{"compound": "PbGe", "space_group": "F-43m", "system": "(110) surface, 9.1 Å film", "method": "PBEsol", "remark": "doubtful: it includes the strain energy of another functional's geometry", "surface energy per unit area [J/m²]": 0.62}
{"compound": "LaAg2", "space_group": "Imma", "system": "(110) surface, 6.0 Å film", "method": "r²SCAN+SOC", "remark": "doubtful: it includes the strain energy of another functional's geometry", "surface energy per unit area [J/m²]": 1.03}
{"compound": "(110) ZrTi₂N₂O surface", "space_group": "I4mm", "system": "4.4 Å slab", "method": "PBEsol", "surface energy per unit area [J/m²]": 1.28}
{"compound": "(110) ordered Ga₀.₅Al₀.₅As surface", "space_group": "Pmn2₁", "system": "3.6 Å slab", "method": "LDA", "remark": "doubtful: it includes the strain energy of another functional's geometry", "surface energy per unit area [J/m²]": 1.08}
{"compound": "(101) C16 Zr₂Ni surface", "system": "6.1 Å slab", "method": "PET-OMat-S (machine-learned potential)", "surface energy per unit area [J/m²]": 1.64}
{"compound": "(112̄0) ordered Ga₀.₅Al₀.₅P surface", "space_group": "P3m1", "system": "7.7 Å slab", "method": "PET-MAD-S 1.6+D3(BJ) (machine-learned potential)", "surface energy per unit area [J/m²]": 1.02}
{"compound": "(001) AuIn₂Sn₂ surface", "space_group": "C2/m", "system": "19.1 Å slab", "method": "PET-OMAD-S (machine-learned potential)", "surface energy per unit area [J/m²]": 0.39}
{"compound": "(100) NiAgCu₂ surface", "space_group": "I4̄m2", "system": "3.7 Å slab", "method": "PET-OMat-S (machine-learned potential)", "surface energy per unit area [J/m²]": 1.34}
{"compound": "CuGaAsBr", "space_group": "R3m", "system": "(11-20) surface, 8.1 Å film", "method": "PET-MAD-S 1.6 (machine-learned potential)", "surface energy per unit area [J/m²]": 0.44}
{"compound": "(112̄0) B₂PSb surface", "space_group": "P3m1", "system": "5.2 Å slab", "method": "r²SCAN", "remark": "doubtful: it includes the strain energy of another functional's geometry", "surface energy per unit area [J/m²]": 1.05}
{"compound": "(100) PdAu₃ surface", "space_group": "I4/mmm", "system": "6.1 Å slab", "method": "PET-OMAD-S (machine-learned potential)", "surface energy per unit area [J/m²]": 1.43}
{"compound": "ZrN (zirconium nitride)", "space_group": "P6₃/mmc", "system": "(101̄0) facet, 5.5 Å slab", "method": "PBEsol", "surface energy per unit area [J/m²]": 1.66}
{"compound": "(111) PdRu₃ surface", "space_group": "Pm3̄m", "system": "17.5 Å slab", "method": "r²SCAN+rVV10", "surface energy per unit area [J/m²]": 2.60}
{"compound": "(112̄0) NiRu surface", "space_group": "R3̄m", "system": "6.6 Å slab", "method": "WC", "surface energy per unit area [J/m²]": 3.10}
{"compound": "HfO2", "space_group": "P42/nmc", "system": "(100) surface, 3.6 Å film", "method": "PBEsol", "surface energy per unit area [J/m²]": 1.03}
{"compound": "(100) Li₄NiPdAs₄ surface", "space_group": "C2/m", "system": "18.9 Å slab", "method": "PW91", "remark": "doubtful: it includes the strain energy of another functional's geometry", "surface energy per unit area [J/m²]": 0.28}
{"compound": "(100) Cu₃Al₂ surface", "space_group": "C2/m", "system": "3.5 Å slab", "method": "PBEsol", "surface energy per unit area [J/m²]": 1.64}
{"compound": "MgSiO₃ (magnesium metasilicate)", "space_group": "C2/m", "system": "(100) facet, 20.7 Å slab", "method": "PBEsol", "surface energy per unit area [J/m²]": 1.13}
{"compound": "(112̄0) In₃AsSb₂ surface", "space_group": "P3m1", "system": "9.0 Å slab", "method": "PBE", "remark": "doubtful: it includes the strain energy of another functional's geometry", "surface energy per unit area [J/m²]": 0.32}
{"compound": "(112̄0) Zr₂InC MAX phase surface", "space_group": "P6₃/mmc", "system": "6.7 Å slab", "method": "SevenNet-l3i5 (machine-learned potential)", "surface energy per unit area [J/m²]": 1.44}
{"compound": "Y₂O₃ (yttria)", "space_group": "R3̄c", "system": "(0001) facet, 5.1 Å slab", "method": "r²SCAN", "remark": "doubtful: it includes the strain energy of another functional's geometry", "surface energy per unit area [J/m²]": 1.48, "experimental value": "Y2O3 (cubic, Ia-3): mean surface energy = 1.66 J/m² (surface enthalpy)"}
{"compound": "Ag (silver)", "system": "(111) facet, 11.7 Å slab", "method": "PET-OMAD-S (machine-learned potential)", "surface energy per unit area [J/m²]": 0.98, "experimental value": "Ag (Fm-3m): mean surface energy = 1.12 J/m² (solid at melting point)"}
{"compound": "(112̄0) Al₂CTe surface", "space_group": "R3m", "system": "16.3 Å slab", "method": "r²SCAN+SOC", "remark": "doubtful: it includes the strain energy of another functional's geometry", "surface energy per unit area [J/m²]": 0.14}
{"compound": "(100) rutile titanium dioxide surface", "space_group": "P4₂/mnm", "system": "11.5 Å slab", "method": "r²SCAN", "remark": "doubtful: it includes the strain energy of another functional's geometry", "surface energy per unit area [J/m²]": 1.00, "experimental value": "TiO2 (rutile, P42/mnm): mean surface energy = 2.2 J/m² (anhydrous surface)"}
{"compound": "(112̄0) AlBN₂ surface", "space_group": "P3m1", "system": "5.7 Å slab", "method": "r²SCAN", "remark": "doubtful: it includes the strain energy of another functional's geometry", "surface energy per unit area [J/m²]": 0.76}
{"compound": "NiTi", "space_group": "P21/m", "system": "(010) surface, 9.9 Å film", "method": "PBEsol", "surface energy per unit area [J/m²]": 2.39}
{"compound": "(001) Ti₂NbN₃ surface", "space_group": "Immm", "system": "4.5 Å slab", "method": "PBEsol", "surface energy per unit area [J/m²]": 2.90}
{"compound": "(001) C54-titanium disilicide surface", "system": "4.2 Å slab", "method": "LDA", "remark": "doubtful: it includes the strain energy of another functional's geometry", "surface energy per unit area [J/m²]": 2.17}
{"compound": "(111) L12 AlFe₃ surface", "system": "8.3 Å slab", "method": "LDA", "remark": "doubtful: it includes the strain energy of another functional's geometry", "surface energy per unit area [J/m²]": 2.49}
{"compound": "Cd2Zn2Se3Te", "space_group": "Cm", "system": "(010) surface, 8.4 Å film", "method": "PBE+D3", "remark": "doubtful: it includes the strain energy of another functional's geometry", "surface energy per unit area [J/m²]": 0.35}
{"compound": "(100) Fe₃Ni₂ surface", "space_group": "C2/m", "system": "17.0 Å slab", "method": "MACE-MPA-0 (machine-learned potential)", "surface energy per unit area [J/m²]": 2.45}
{"compound": "YMn2GeC", "space_group": "Cmcm", "system": "(100) surface, 3.7 Å film", "method": "PET-OMat-S (machine-learned potential)", "surface energy per unit area [J/m²]": 1.67}